First-principles data

crystal; symmetry; method; remark; energy of mixing from GeO2 and SnO2 in the R32 structure [meV/atom]
monoclinic SnGe2O6; #5; rigid-ion Morse (force field); doubtful: the cell and its end members may not have kept one structure; -3.564